Simulation summary

With rev-vdW-DF2//r2SCAN+rVV10, we obtain for the ligand transfer F* + ZrCl4 → Cl* + ZrFCl3, which hands Cl to a top Li atom (originally bonded to 5 F) on LiF(100) (1.18 nm² cell) (remark: not checked against measurements) an energy of the most stable bound configuration located relative to reactants at infinite separation of -0.78 eV and an E(separated products) − E(most strongly bound state found) of 0.94 eV.
With RPBE//r2SCAN+rVV10, we obtain for the ligand transfer F* + Al(NMe2)3 → NMe2* + AlF(NMe2)2, which hands NMe2 to a top Zn atom (originally bonded to 4 F and 1 O) on fluorinated wurtzite ZnO(10-10), with 11.9 F per nm² (1.34 nm² cell) (remark: not checked against measurements; its electronic state is in doubt; the surface is metastable, as it has a lower form) an energy of the most stable bound configuration located relative to reactants at infinite separation of -0.99 eV and an E(separated products) − E(most strongly bound state found) of 0.12 eV.